compound & space group & functional & refractive index at long wavelengths & electronic permittivity & refractive index at 589 nm & birefringence at long wavelengths & birefringence at 589 nm & onset of direct absorption at 1 per μm [eV] \\
\hline
K2NaSb & P63/mmc & r2SCAN+rVV10 shifted to the HSE06 gap & 2.53 & 6.42 & 3.37 & 0.052 & 0.021 & 1.17 \\